Relaxed structures from a DFT study of atomic Cl adsorbed on Al-terminated Al3Ti(110) precovered with 8.6 C per nm²

They can include metastable forms and reference structures, such as a clean host or a free molecule. Learned potentials proposed many of the starting structures, and made any amorphous part.

A slab (Al66C12ClTi18), relaxed in rev-vdW-DF2 with the first 48 atoms held:
97
Lattice="10.842 0 0 -2.7105 12.9145 0 0 0 25" pbc="T T F"
Al 1.355 2.152 6
Al 4.066 2.152 6
Al 6.776 2.152 6
Al 9.487 2.152 6
Al -1.355 6.457 6
Al 1.355 6.457 6
Al 4.066 6.457 6
Al 6.776 6.457 6
Al -1.355 10.762 6
Al 1.355 10.762 6
Al 4.066 10.762 6
Al 6.776 10.762 6
Al 0 0 7.355
Ti 2.711 0 7.355
Al 5.421 0 7.355
Ti 8.132 0 7.355
Ti 0 4.305 7.355
Al 2.71 4.305 7.355
Ti 5.421 4.305 7.355
Al 8.132 4.305 7.355
Al 0 8.61 7.355
Ti 2.711 8.61 7.355
Al 5.421 8.61 7.355
Ti 8.131 8.61 7.355
Al 1.355 2.152 8.71
Al 4.066 2.152 8.71
Al 6.776 2.152 8.71
Al 9.487 2.152 8.71
Al -1.355 6.457 8.71
Al 1.355 6.457 8.71
Al 4.066 6.457 8.71
Al 6.776 6.457 8.71
Al -1.355 10.762 8.71
Al 1.355 10.762 8.71
Al 4.066 10.762 8.71
Al 6.776 10.762 8.71
Ti 0 0 10.066
Al 2.711 0 10.066
Ti 5.421 0 10.066
Al 8.132 0 10.066
Al 0 4.305 10.066
Ti 2.71 4.305 10.066
Al 5.421 4.305 10.066
Ti 8.132 4.305 10.066
Ti 0 8.61 10.066
Al 2.711 8.61 10.066
Ti 5.421 8.61 10.066
Al 8.131 8.61 10.066
Al 1.38 2.156 11.217
Al 6.788 2.125 11.271
Al 4.083 2.178 11.329
Al 9.501 2.173 11.332
Al 4.033 6.439 11.324
Al 4.067 10.743 11.321
Al 1.312 6.406 11.383
Al -1.358 6.484 11.369
Al 6.781 10.728 11.406
Al -1.31 10.765 11.439
Al 6.74 6.448 11.627
Al 1.426 10.91 11.596
Ti 5.372 4.132 12.611
Ti 2.794 0.258 12.684
Al 8.129 3.907 12.824
Ti 0.052 4.243 12.81
Ti 2.862 8.546 12.778
Ti 8.212 8.512 12.833
Al 0.104 8.844 12.767
Ti 5.835 12.909 12.838
Al 5.467 0.633 13.117
Al 2.67 3.678 13.123
Al 5.505 9.079 13.307
Al 0.135 1.236 13.39
C 3.912 1.989 13.526
C -1.403 9.962 13.55
C 6.32 10.987 13.504
Al 4.821 6.536 13.778
C 6.676 7.336 13.771
Al 2.205 6.107 13.907
Al -0.499 6.669 13.926
Al 8.235 11.51 13.857
C 9.369 4.969 14.188
C 1.198 7.79 14.178
C 7.027 0.317 14.284
C 0.943 2.981 14.267
C 3.8 4.946 14.315
C 3.687 9.64 14.257
C -1.128 12.85 14.349
C 6.654 3.769 14.409
Al -0.004 11.124 14.427
Al 4.578 11.332 14.514
Al 7.509 5.664 14.554
Al 7.708 2.071 14.85
Al 2.313 1.681 14.922
Al 4.756 3.353 14.962
Al 1.87 9.437 15.111
Al 10.027 3.347 15.224
Cl 3.682 2.173 16.729

A slab (Al66C12ClTi18), relaxed in rev-vdW-DF2 with the first 48 atoms held:
97
Lattice="10.842 0 0 -2.7105 12.9145 0 0 0 25" pbc="T T F"
Al 1.355 2.152 6
Al 4.066 2.152 6
Al 6.776 2.152 6
Al 9.487 2.152 6
Al -1.355 6.457 6
Al 1.355 6.457 6
Al 4.066 6.457 6
Al 6.776 6.457 6
Al -1.355 10.762 6
Al 1.355 10.762 6
Al 4.066 10.762 6
Al 6.776 10.762 6
Al 0 0 7.355
Ti 2.711 0 7.355
Al 5.421 0 7.355
Ti 8.132 0 7.355
Ti 0 4.305 7.355
Al 2.71 4.305 7.355
Ti 5.421 4.305 7.355
Al 8.132 4.305 7.355
Al 0 8.61 7.355
Ti 2.711 8.61 7.355
Al 5.421 8.61 7.355
Ti 8.131 8.61 7.355
Al 1.355 2.152 8.71
Al 4.066 2.152 8.71
Al 6.776 2.152 8.71
Al 9.487 2.152 8.71
Al -1.355 6.457 8.71
Al 1.355 6.457 8.71
Al 4.066 6.457 8.71
Al 6.776 6.457 8.71
Al -1.355 10.762 8.71
Al 1.355 10.762 8.71
Al 4.066 10.762 8.71
Al 6.776 10.762 8.71
Ti 0 0 10.066
Al 2.711 0 10.066
Ti 5.421 0 10.066
Al 8.132 0 10.066
Al 0 4.305 10.066
Ti 2.71 4.305 10.066
Al 5.421 4.305 10.066
Ti 8.132 4.305 10.066
Ti 0 8.61 10.066
Al 2.711 8.61 10.066
Ti 5.421 8.61 10.066
Al 8.131 8.61 10.066
Al 1.33 2.155 11.234
Al 4.115 2.057 11.345
Al 4.105 10.713 11.278
Al 6.784 10.721 11.34
Al 9.479 2.216 11.376
Al 1.305 6.448 11.362
Al 4.017 6.436 11.39
Al -1.357 6.527 11.4
Al -1.358 10.781 11.373
Al 1.38 10.792 11.394
Al 6.815 2.102 11.471
Al 6.719 6.481 11.637
Ti 2.888 0.079 12.746
Ti 2.859 8.6 12.729
Al 0.045 8.921 12.732
Ti 5.804 12.814 12.693
Ti 5.313 3.956 12.788
Al 8.154 4.215 12.843
Ti 0.097 4.283 12.823
Ti 8.164 8.651 12.785
Al 2.915 12.554 12.813
Al 2.606 3.682 13.083
Al 5.476 9.124 13.261
C 3.834 2.045 13.409
C 1.313 11.45 13.397
C -1.412 10.053 13.513
C 6.348 11.011 13.457
Al 0.017 1.343 13.57
C 6.614 7.534 13.672
Al 8.229 11.609 13.675
C 6.796 3.084 13.764
Al 2.356 6.247 13.842
Al 5.038 6.34 13.884
Al -0.296 6.696 13.947
C 1.247 7.976 14.051
C 3.781 9.643 14.225
C 6.85 0.252 14.335
C 9.403 5.039 14.284
C 1.454 0.028 14.376
C 0.956 3.054 14.351
Al 8.047 6.472 14.428
Al 5.481 1.76 14.514
Al 8.172 1.818 14.521
Al 4.687 11.302 14.594
Al -0.236 11.2 14.687
Al 2.359 1.718 14.875
Al 1.889 9.782 14.856
Al 10.099 3.479 15.338
Cl 4.063 1.732 16.479

A slab (Al66C12ClTi18), relaxed in rev-vdW-DF2 with the first 48 atoms held:
97
Lattice="10.842 0 0 -2.7105 12.9145 0 0 0 25" pbc="T T F"
Al 1.355 2.152 6
Al 4.066 2.152 6
Al 6.776 2.152 6
Al 9.487 2.152 6
Al -1.355 6.457 6
Al 1.355 6.457 6
Al 4.066 6.457 6
Al 6.776 6.457 6
Al -1.355 10.762 6
Al 1.355 10.762 6
Al 4.066 10.762 6
Al 6.776 10.762 6
Al 0 0 7.355
Ti 2.711 0 7.355
Al 5.421 0 7.355
Ti 8.132 0 7.355
Ti 0 4.305 7.355
Al 2.71 4.305 7.355
Ti 5.421 4.305 7.355
Al 8.132 4.305 7.355
Al 0 8.61 7.355
Ti 2.711 8.61 7.355
Al 5.421 8.61 7.355
Ti 8.131 8.61 7.355
Al 1.355 2.152 8.71
Al 4.066 2.152 8.71
Al 6.776 2.152 8.71
Al 9.487 2.152 8.71
Al -1.355 6.457 8.71
Al 1.355 6.457 8.71
Al 4.066 6.457 8.71
Al 6.776 6.457 8.71
Al -1.355 10.762 8.71
Al 1.355 10.762 8.71
Al 4.066 10.762 8.71
Al 6.776 10.762 8.71
Ti 0 0 10.066
Al 2.711 0 10.066
Ti 5.421 0 10.066
Al 8.132 0 10.066
Al 0 4.305 10.066
Ti 2.71 4.305 10.066
Al 5.421 4.305 10.066
Ti 8.132 4.305 10.066
Ti 0 8.61 10.066
Al 2.711 8.61 10.066
Ti 5.421 8.61 10.066
Al 8.131 8.61 10.066
Al 1.399 2.162 11.216
Al 6.796 2.134 11.314
Al 9.527 2.155 11.283
Al 4.104 10.761 11.348
Al 4.097 2.182 11.352
Al 4.065 6.418 11.388
Al 9.47 6.459 11.446
Al -1.323 10.765 11.439
Al 6.78 10.777 11.445
Al 1.347 6.388 11.486
Al 6.732 6.424 11.471
C 1.374 8.68 11.524
Al 1.45 10.92 11.632
Ti 2.742 0.207 12.68
Ti 5.489 4.114 12.718
Al 8.21 3.826 12.816
Ti 0.098 4.177 12.777
Ti 8.183 8.546 12.8
Ti 2.985 8.56 12.847
Ti 8.461 0.069 12.874
Al 5.378 0.502 13.049
Al 0.123 8.727 13.049
Al 2.695 3.681 13.146
Al 0.103 1.196 13.335
C 3.799 1.903 13.529
Al 5.549 9.219 13.536
C -1.343 9.953 13.515
C 6.323 11.111 13.557
Al 5.076 6.485 13.811
C 6.704 7.667 13.923
Al 8.246 11.446 13.918
Al 2.449 6.148 14.022
Al 7.788 6.069 13.979
Al -0.262 6.471 14.062
C 6.911 0.304 14.238
C 9.391 4.923 14.168
C 0.839 2.92 14.274
C 3.989 4.847 14.318
C -1.174 12.787 14.345
C 1.266 7.701 14.441
C 3.745 9.643 14.43
Al 0.054 11.105 14.448
Al 4.534 11.387 14.59
Al 7.223 2.194 14.711
Al 2.186 1.626 14.927
Al 4.675 3.091 15.05
Al 9.82 3.236 15.144
Al 1.924 9.415 15.226
Cl 3.394 2.108 16.798

A slab (Al66C12Ti18), relaxed in rev-vdW-DF2 with the first 48 atoms held:
96
Lattice="10.842 0 0 -2.7105 12.9145 0 0 0 25" pbc="T T F"
Al 1.355 2.152 6
Al 4.066 2.152 6
Al 6.776 2.152 6
Al 9.487 2.152 6
Al -1.355 6.457 6
Al 1.355 6.457 6
Al 4.066 6.457 6
Al 6.776 6.457 6
Al -1.355 10.762 6
Al 1.355 10.762 6
Al 4.066 10.762 6
Al 6.776 10.762 6
Al 0 0 7.355
Ti 2.711 0 7.355
Al 5.421 0 7.355
Ti 8.132 0 7.355
Ti 0 4.305 7.355
Al 2.71 4.305 7.355
Ti 5.421 4.305 7.355
Al 8.132 4.305 7.355
Al 0 8.61 7.355
Ti 2.711 8.61 7.355
Al 5.421 8.61 7.355
Ti 8.131 8.61 7.355
Al 1.355 2.152 8.71
Al 4.066 2.152 8.71
Al 6.776 2.152 8.71
Al 9.487 2.152 8.71
Al -1.355 6.457 8.71
Al 1.355 6.457 8.71
Al 4.066 6.457 8.71
Al 6.776 6.457 8.71
Al -1.355 10.762 8.71
Al 1.355 10.762 8.71
Al 4.066 10.762 8.71
Al 6.776 10.762 8.71
Ti 0 0 10.066
Al 2.711 0 10.066
Ti 5.421 0 10.066
Al 8.132 0 10.066
Al 0 4.305 10.066
Ti 2.71 4.305 10.066
Al 5.421 4.305 10.066
Ti 8.132 4.305 10.066
Ti 0 8.61 10.066
Al 2.711 8.61 10.066
Ti 5.421 8.61 10.066
Al 8.131 8.61 10.066
Al 1.379 2.158 11.213
Al 6.808 2.132 11.261
Al 4.096 2.17 11.28
Al 9.518 2.171 11.345
Al 4.029 6.441 11.319
Al 4.071 10.742 11.321
Al 1.308 6.411 11.371
Al 9.477 6.482 11.368
Al 6.791 10.728 11.408
Al -1.307 10.777 11.446
Al 6.74 6.445 11.626
Al 1.433 10.918 11.595
Ti 2.828 0.299 12.678
Ti 5.361 4.067 12.706
Al 8.144 3.922 12.815
Ti 0.068 4.246 12.804
Ti 2.867 8.542 12.778
Ti 8.222 8.525 12.834
Al 0.108 8.857 12.771
Ti 8.593 -0.001 12.859
Al 5.514 0.662 13.08
Al 2.667 3.647 13.11
Al 5.515 9.085 13.298
Al 0.201 1.243 13.426
C 3.946 2.005 13.422
C 6.346 10.988 13.503
C -1.395 9.982 13.55
Al 4.819 6.55 13.775
C 6.677 7.327 13.755
Al 2.203 6.098 13.878
Al -0.491 6.674 13.928
Al 8.268 11.548 13.867
C 3.813 4.937 14.243
C 9.366 4.976 14.185
C 1.214 7.796 14.168
C 3.699 9.655 14.237
C 7.057 0.326 14.276
C 0.958 2.995 14.255
C 6.629 3.772 14.419
Al 0.019 11.144 14.423
C -1.045 12.886 14.37
Al 4.596 11.342 14.511
Al 7.503 5.661 14.563
Al 7.683 2.09 14.878
Al 2.42 1.738 15.018
Al 4.655 3.305 15.095
Al 1.881 9.45 15.101
Al 10.03 3.346 15.21
